Computed values

amorphous Ga-Zn mixed oxide with a molar Ga-to-Zn ratio of 1:5, Zn atom (neighbours O at 1.89 and 1.97 Å; H at 1.58 Å; nearest metal Zn at 3.16 Å; 1.58 Å from the defect) at an O vacancy holding one H (charge 0; as H on metal; the missing O was bonded to 1 Ga and 3 Zn; nearest metals Ga at 1.7 Å, Zn at 2.1 Å, Zn at 2.1 Å, Zn at 2.5 Å and Ga at 3.2 Å)
functional: DFT-r2SCAN
remark: not checked against measurements; a learned potential made the glass; the isotropic part lacks core polarization; this form is never the stable one in HSE06
isotropic HFCC of ⁶⁷Zn: -11.2 MHz
⁶⁷Zn hyperfine principal value (smallest in magnitude): -4.8 MHz
⁶⁷Zn hyperfine coupling A$_{yy}$ (intermediate-magnitude principal value): -13.7 MHz
⁶⁷Zn HFC tensor principal value of greatest magnitude: -15.1 MHz

layered hexagonal (held flat) AlN with Ga on 8.33% of the cation sites, stress-free, one quasi-random Al44Ga4N48 cell
functional: DFT-r2SCAN
remark: not checked against measurements
total energy difference with respect to the wurtzite phase: 264.3 meV per formula unit